| compound | case | theory | remark | result |
|---|---|---|---|---|
| amorphous HfO2 with 6.7 × 10¹⁴ OH groups/cm² | reaction O-H* + Si2Cl6 → O-Si(SiCl3)Cl2* + HCl (first ligand exchange; SiCl3 = trichlorosilyl), simulation box cross-sectional area: 1.19 nm2 | rev-vdW-DF2//r²SCAN+rVV10 | r2SCAN+rVV10 missed its lab check on barriers; a lower path may exist; one patch of a glass that a learned potential made; other bonds change too; the saddle covers only part of the step | barrier height ΔE‡ referenced to the adsorbed reactant state 0.65 eV; transition-state energy relative to the separated reactants -0.84 eV; backward barrier from an intermediate 0.12 eV; overall energy barrier including desorption (largest rise from any state to a subsequent one) 0.72 eV |
| H-terminated InN(000-1) | reaction GeH4(g) + H* → GeH3* + H2(g) (exchange with a surface group; the molecule's H atom bonds to the surface group's H atom, and the rest of the molecule stays on the surface) at a surface N atom, fractional H surface coverage 0.75, slab supercell with 1.30 nm² surface area per side | r²SCAN+rVV10 | not checked against measurements; the saddle covers only part of the step | forward reaction barrier from the adsorbed state 0.98 eV; transition-state energy relative to the separated reactants 0.66 eV; reverse reaction barrier relative to the adsorbed product state 0.63 eV; overall energy barrier including desorption (largest rise from any state to a later one) 0.98 eV |
| otherwise unpassivated AlAs(110) surface | reaction H2(g) + CH3* → H* + CH4(g) (exchange with a surface group; the molecule's H atom bonds to the surface group's C atom, and the rest of the molecule stays on the surface) at a surface Al atom, neighbouring As capped by H, 1.36 nm² simulation cell | HSE06-D3(BJ)//r²SCAN+rVV10 | not checked against measurements | forward reaction barrier from the adsorbed state 1.18 eV; transition-state energy relative to the separated reactants 1.02 eV; reverse reaction barrier relative to the adsorbed product state 1.17 eV; overall energy barrier including desorption (largest rise from any state to a later one) 1.18 eV |
| unpassivated Si(111)-2×2 surface with silicon adatoms | reaction PCl3(g) → PCl2* + Cl* (dissociative adsorption; PCl2 goes to the Si adatom and Cl to the Si rest atom) at an adatom and the nearest rest atom (bare Si and bare Si), slab model with a 1.54 nm² lateral cell | RPBE//r²SCAN+rVV10 | r2SCAN+rVV10 missed its lab check on barriers | forward reaction barrier from the adsorbed state 0.10 eV; transition-state energy relative to the separated reactants 0.28 eV; reverse reaction barrier 2.22 eV; overall activation energy, largest rise from any state to a later one 0.28 eV |
| NiO (100) surface, no adsorbates | etch step NF3(g) → F (on 1 Ni) + NF2 (on 1 Ni) (NF3 breaking its N-F bond), periodic surface cell, 1.38 nm² in area | r²SCAN+rVV10 | not checked against measurements; a spin crossing wasn't calculated; no Hubbard U | intrinsic barrier from the adsorbed state 0.31 eV; transition-state energy relative to the separated reactants -0.23 eV; E_a,rev 1.05 eV; overall energy barrier (largest energy rise from any state to any later state) 0.31 eV |
| α-cristobalite SiO2(101) with 4.9 F atoms per nm² | ligand transfer F* + Al(C2H5)3 → C2H5* + AlF(C2H5)2, which hands C2H5 to a top Si atom (originally bonded to 3 O and 1 F), periodic surface cell, 1.63 nm² in area | rev-vdW-DF2//r²SCAN+rVV10 | r2SCAN+rVV10 missed its lab check on barriers; a higher saddle may lie on the way | intrinsic barrier from the adsorbed state 0.77 eV; transition-state energy relative to the separated reactants 0.23 eV; activation energy of the reverse reaction, measured from the adsorbed products 1.50 eV; overall barrier including desorption (largest rise from any state to a later one) 0.77 eV |
| bare tetragonal SrTiO3(001), SrO-ended | etch step CH2F2(g) → CH2F (on 1 O and 1 Sr) + F (on 2 Sr), with the surface's Ti-O and Sr-O parted (CH2F2 breaking its C-F bond), 1.21 nm² cell | RPBE//r²SCAN+rVV10 | not checked against measurements | intrinsic barrier from the adsorbed state 1.93 eV; transition-state energy relative to the separated reactants 1.85 eV; E_a,rev 3.90 eV |
| bare zinc-blende ZnS(110) | etch step SOCl2(g) → Cl (on 1 Zn) + SOCl (on 1 S) (SOCl2 breaking its S-Cl bond), periodic surface cell, 1.22 nm² in area | ωB97M-V//r²SCAN+rVV10 | not checked against measurements; the saddle may be that of another motion | intrinsic barrier from the adsorbed state 0.47 eV; transition-state energy relative to the separated reactants -0.25 eV; E_a,rev 0.18 eV; overall energy barrier (largest energy rise from any state to any later state) 0.47 eV |